Computed values

[DFT (PBEsol)] GeSiO4 (I41md), (110) surface, 4.3 Å film: ionization potential (IP) = 8.70 eV
[SCAN] strontium sulfide, slab model of the (110) surface, t ≈ 8 Å, outermost Sr atoms replaced with Ba: ionization potential (IP) = 3.70 eV
[r2SCAN+D3(BJ)] skippenite (Bi2Se2Te) (R-3m), sheet, 2 layers: ionization potential (IP) = 5.70 eV
[r2SCAN+D3(BJ)] NbS2Br2 (P-1), isolated sheet, N = 2 layers: ionization potential (IP) = 5.81 eV
[r2SCAN+D3(BJ)-ATM] ordered Sn0.5Si0.5O2 (P-421m), (001) surface, film 11.9 angstroms in thickness: ionization potential (IP) = 5.41 eV
[DFT-LDA] InGaAsSb (R3m), (11-20) surface, film 8.8 angstroms in thickness: ionization potential (IP) = 4.82 eV
[DFT (PBE)] GaAlPSb (R3m), (11-20) surface, film 8.2 angstroms in thickness: ionization potential (IP) = 5.02 eV
[DFT (PBEsol)] LiYS2 (R-3m), (11-20) surface, film 3.9 angstroms in thickness: ionization potential (IP) = 5.67 eV
[DFT (PBEsol)] ZrTiO4 (P21/m), (010) surface, 3.8 Å film: ionization potential (IP) = 7.60 eV
[r2SCAN meta-GGA] α-cristobalite silica, (001) surface, film 8.8 angstroms in thickness: ionization potential (IP) = 8.40 eV [observed: SiO2 (amorphous): ionisation energy = 9.4 eV]
[DFT (PBEsol)] Sr2HfRuO6 (I4/m), (100) surface, film 5.6 angstroms in thickness: ionization potential (IP) = 4.03 eV
[HSE06@PBE] Rb4IrAuC4 (P-3m1), (11-20) surface, 5.5 Å film (remark: doubtful: the k-mesh, or the interpolation on it, may be too coarse): ionization potential (IP) = 1.94 eV